Computed values

- Cu2AgSb (space group P4/mmm): MS0 calculated electronic band gap 0.0 eV